Computed values

## SmDyNBrCl2 [C2/m]
r2SCAN+rVV10 results
density-of-states mass of conduction electrons: 1.6 mₑ
effective density of states in the conduction band at 300 K: 5.3e+19 per cm³
energy offset of the second conduction band from the first: 1.42 eV
hole effective mass mh*: 2.2 mₑ
valence band DOS mass: 7.4 mₑ
NV (300 K): 5.1e+20 per cm³

## Ag2MoI4O14 [C2/c]
DFT-r2SCAN results
density-of-states mass of conduction electrons: 6.8 mₑ
effective density of states in the conduction band at 300 K: 4.4e+20 per cm³
energy offset of the second conduction band from the first: 0.00 eV
hole effective mass mh*: 5.2 mₑ
valence band DOS mass: 4.1 mₑ
NV (300 K): 2.1e+20 per cm³

## cesium promethium erbium telluride (Cs3Pm2ErTe6) [C2/m]
r2SCAN+rVV10 results
density-of-states mass of conduction electrons: 1.2 mₑ
effective density of states in the conduction band at 300 K: 3.4e+19 per cm³
energy offset of the second conduction band from the first: 0.27 eV
hole effective mass mh*: 0.54 mₑ
valence band DOS mass: 1.1 mₑ
NV (300 K): 2.8e+19 per cm³

## C14H15N3 [P-1]
r2SCAN+rVV10 results
density-of-states mass of conduction electrons: 5.9 mₑ
effective density of states in the conduction band at 300 K: 3.6e+20 per cm³
energy offset of the second conduction band from the first: 0.19 eV
hole effective mass mh*: 4.3 mₑ
valence band DOS mass: 5.6 mₑ
NV (300 K): 3.3e+20 per cm³

## strontium nickel platinum oxide (Sr3NiPtO6) [R-3c]
r2SCAN+U results
density-of-states mass of conduction electrons: 12 mₑ
effective density of states in the conduction band at 300 K: 1.1e+21 per cm³
E(next same-spin CB) − E(lowest CB): 0.00 eV
energy distance to the bottom of the conduction band of opposite spin: 0.21 eV
hole effective mass mh*: 2.3 mₑ
valence band DOS mass: 3.1 mₑ

## Zn2BeWN4 [Pmn21]
DFT-r2SCAN results
density-of-states mass of conduction electrons: 6.0 mₑ
effective density of states in the conduction band at 300 K: 3.7e+20 per cm³
energy offset of the second conduction band from the first: 0.00 eV
hole effective mass mh*: 1.1 mₑ
valence band DOS mass: 2.8 mₑ
NV (300 K): 1.2e+20 per cm³

## lanthanum copper aluminum sulfide (La2CuAlS5) [Cmc21]
DFT-r2SCAN results
density-of-states mass of conduction electrons: 0.95 mₑ
effective density of states in the conduction band at 300 K: 2.3e+19 per cm³
energy offset of the second conduction band from the first: 0.33 eV
hole effective mass mh*: 1.0 mₑ
valence band DOS mass: 1.4 mₑ
NV (300 K): 3.9e+19 per cm³

## nickel vanadium oxide (NiV3O8) [C2]
r2SCAN+U results
density-of-states mass of conduction electrons: 14 mₑ
effective density of states in the conduction band at 300 K: 1.4e+21 per cm³
E(next same-spin CB) − E(lowest CB): 0.16 eV
hole effective mass mh*: 10 mₑ
valence band DOS mass: 8.2 mₑ
NV (300 K): 5.9e+20 per cm³

## thallium cerium uranium selenide (Tl3Ce2USe6) [C2/m]
r2SCAN+rVV10 results
density-of-states mass of conduction electrons: 15 mₑ
effective density of states in the conduction band at 300 K: 1.4e+21 per cm³
E(next same-spin CB) − E(lowest CB): 0.00 eV
hole effective mass mh*: 11 mₑ
valence band DOS mass: 11 mₑ
NV (300 K): 9.1e+20 per cm³

## Na2AcTcN4 [Pmn21]
DFT-r2SCAN results
density-of-states mass of conduction electrons: 5.1 mₑ
effective density of states in the conduction band at 300 K: 2.9e+20 per cm³
energy offset of the second conduction band from the first: 0.00 eV
hole effective mass mh*: 3.7 mₑ
valence band DOS mass: 9.1 mₑ
NV (300 K): 6.9e+20 per cm³

## C14H12BrN5O2 [P-1]
r2SCAN+rVV10 results
density-of-states mass of conduction electrons: 11 mₑ
effective density of states in the conduction band at 300 K: 8.7e+20 per cm³
energy offset of the second conduction band from the first: 0.00 eV
hole effective mass mh*: 12 mₑ
valence band DOS mass: 9.4 mₑ
NV (300 K): 7.3e+20 per cm³

## manganese metasilicate [C2/c]
r2SCAN+U results
density-of-states mass of conduction electrons: 0.47 mₑ
effective density of states in the conduction band at 300 K: 8e+18 per cm³
E(next same-spin CB) − E(lowest CB): 1.22 eV
hole effective mass mh*: 20 mₑ
valence band DOS mass: 14 mₑ
NV (300 K): 1.3e+21 per cm³

## strontium neptunium oxide (Sr2Np2O7) [P21/m]
DFT-r2SCAN results
density-of-states mass of conduction electrons: 19 mₑ
effective density of states in the conduction band at 300 K: 2.1e+21 per cm³
E(next same-spin CB) − E(lowest CB): 0.00 eV
hole effective mass mh*: 10 mₑ
valence band DOS mass: 10 mₑ
NV (300 K): 8.4e+20 per cm³

## Ba2Ag(BO3)2 [C2/m]
DFT-r2SCAN results
density-of-states mass of conduction electrons: 5.4 mₑ
effective density of states in the conduction band at 300 K: 3.2e+20 per cm³
E(next same-spin CB) − E(lowest CB): 3.66 eV
hole effective mass mh*: 0.83 mₑ
valence band DOS mass: 4.3 mₑ
NV (300 K): 2.2e+20 per cm³

## NiFe2Ti3(PO4)6 [P1]
r2SCAN+U results
density-of-states mass of conduction electrons: 9.2 mₑ
effective density of states in the conduction band at 300 K: 7e+20 per cm³
E(next same-spin CB) − E(lowest CB): 0.09 eV
energy distance to the bottom of the conduction band of opposite spin: 0.02 eV
valence band DOS mass: 17 mₑ
NV (300 K): 1.7e+21 per cm³

## lithium silver tin bromide (LiAgSnBr4) [Imma]
r2SCAN+rVV10 results
density-of-states mass of conduction electrons: 1.0 mₑ
effective density of states in the conduction band at 300 K: 2.6e+19 per cm³
energy offset of the second conduction band from the first: 0.07 eV
hole effective mass mh*: 1.9 mₑ
valence band DOS mass: 4.0 mₑ
NV (300 K): 2e+20 per cm³

## Zn3PI2Br [Pm]
r2SCAN+rVV10 results
density-of-states mass of conduction electrons: 0.23 mₑ
effective density of states in the conduction band at 300 K: 2.7e+18 per cm³
energy offset of the second conduction band from the first: 0.85 eV
hole effective mass mh*: 0.56 mₑ
valence band DOS mass: 1.3 mₑ
NV (300 K): 3.5e+19 per cm³

## C38H34N6O2 [P-1]
r2SCAN+rVV10 results
density-of-states mass of conduction electrons: 5.3 mₑ
effective density of states in the conduction band at 300 K: 3e+20 per cm³
energy offset of the second conduction band from the first: 1.27 eV
hole effective mass mh*: 2.1 mₑ
valence band DOS mass: 5.0 mₑ
NV (300 K): 2.8e+20 per cm³

## Cr3SCl7 [P3m1]
r2SCAN+U+rVV10 results
density-of-states mass of conduction electrons: 3.6 mₑ
effective density of states in the conduction band at 300 K: 1.7e+20 per cm³
E(next same-spin CB) − E(lowest CB): 0.00 eV
energy distance to the bottom of the conduction band of opposite spin: 0.85 eV
hole effective mass mh*: 8.8 mₑ
valence band DOS mass: 5.1 mₑ

## Hf3Au4Sn4 intermetallic [I-42m]
DFT-r2SCAN results
density-of-states mass of conduction electrons: 1.2 mₑ
effective density of states in the conduction band at 300 K: 3.4e+19 per cm³
energy offset of the second conduction band from the first: 0.00 eV
hole effective mass mh*: 0.45 mₑ
valence band DOS mass: 1.3 mₑ
NV (300 K): 3.9e+19 per cm³

## Ga8SbAs7 [F-43m]
DFT-r2SCAN results
density-of-states mass of conduction electrons: 0.046 mₑ
effective density of states in the conduction band at 300 K: 2.5e+17 per cm³
energy offset of the second conduction band from the first: 0.43 eV
hole effective mass mh*: 0.35 mₑ
valence band DOS mass: 1.1 mₑ
NV (300 K): 3e+19 per cm³

## iron oxyfluoride [Pmc21]
r2SCAN+U results
density-of-states mass of conduction electrons: 19 mₑ
effective density of states in the conduction band at 300 K: 2e+21 per cm³
E(next same-spin CB) − E(lowest CB): 0.00 eV
energy distance to the bottom of the conduction band of opposite spin: 0.01 eV
hole effective mass mh*: 2.4 mₑ
valence band DOS mass: 2.3 mₑ

## InS2BrO8 [C2/m]
DFT-r2SCAN results
density-of-states mass of conduction electrons: 2.8 mₑ
effective density of states in the conduction band at 300 K: 1.2e+20 per cm³
energy offset of the second conduction band from the first: 1.45 eV
hole effective mass mh*: 3.7 mₑ
valence band DOS mass: 6.7 mₑ
NV (300 K): 4.4e+20 per cm³

## CuPtTeO6 [C2/c]
DFT-r2SCAN results
density-of-states mass of conduction electrons: 5.6 mₑ
effective density of states in the conduction band at 300 K: 3.3e+20 per cm³
E(next same-spin CB) − E(lowest CB): 1.68 eV
hole effective mass mh*: 2.7 mₑ
valence band DOS mass: 5.2 mₑ
NV (300 K): 3e+20 per cm³

## C21H13NOS2 [P-1]
r2SCAN+rVV10 results
density-of-states mass of conduction electrons: 4.0 mₑ
effective density of states in the conduction band at 300 K: 2e+20 per cm³
energy offset of the second conduction band from the first: 0.26 eV
hole effective mass mh*: 7.2 mₑ
valence band DOS mass: 5.2 mₑ
NV (300 K): 3e+20 per cm³

## barium lanthanum selenide (BaLa2Se4) [Cmcm]
r2SCAN+rVV10 results
density-of-states mass of conduction electrons: 0.72 mₑ
effective density of states in the conduction band at 300 K: 1.5e+19 per cm³
energy offset of the second conduction band from the first: 0.07 eV
hole effective mass mh*: 1.4 mₑ
valence band DOS mass: 2.7 mₑ
NV (300 K): 1.1e+20 per cm³

## GeSi [Pmma]
DFT-r2SCAN results
density-of-states mass of conduction electrons: 0.77 mₑ
effective density of states in the conduction band at 300 K: 1.7e+19 per cm³
energy offset of the second conduction band from the first: 0.00 eV
hole effective mass mh*: 0.24 mₑ
valence band DOS mass: 0.40 mₑ
NV (300 K): 6.3e+18 per cm³

## NH4ZrSnF7 [Pmna]
DFT-r2SCAN results
density-of-states mass of conduction electrons: 12 mₑ
effective density of states in the conduction band at 300 K: 1e+21 per cm³
energy offset of the second conduction band from the first: 0.00 eV
hole effective mass mh*: 4.8 mₑ
valence band DOS mass: 4.6 mₑ
NV (300 K): 2.4e+20 per cm³

## NdMoBO6 [P21/c]
DFT-r2SCAN results
density-of-states mass of conduction electrons: 6.7 mₑ
effective density of states in the conduction band at 300 K: 4.4e+20 per cm³
energy offset of the second conduction band from the first: 0.00 eV
hole effective mass mh*: 4.6 mₑ
valence band DOS mass: 6.8 mₑ
NV (300 K): 4.5e+20 per cm³

## RbHgI [P4/nmm]
r2SCAN+rVV10 results
density-of-states mass of conduction electrons: 0.78 mₑ
effective density of states in the conduction band at 300 K: 1.7e+19 per cm³
energy offset of the second conduction band from the first: 0.00 eV
hole effective mass mh*: 0.66 mₑ
valence band DOS mass: 1.4 mₑ
NV (300 K): 4.4e+19 per cm³

## thallium cadmium tin chloride (Tl2CdSnCl6) [R-3]
r2SCAN+rVV10 results
density-of-states mass of conduction electrons: 0.98 mₑ
effective density of states in the conduction band at 300 K: 2.4e+19 per cm³
energy offset of the second conduction band from the first: 1.04 eV
hole effective mass mh*: 0.95 mₑ
valence band DOS mass: 2.7 mₑ
NV (300 K): 1.1e+20 per cm³

## RbCoC4O4 [C2/c]
DFT-r2SCAN results
density-of-states mass of conduction electrons: 11 mₑ
effective density of states in the conduction band at 300 K: 9.1e+20 per cm³
energy offset of the second conduction band from the first: 0.00 eV
hole effective mass mh*: 37 mₑ
valence band DOS mass: 19 mₑ
NV (300 K): 2.1e+21 per cm³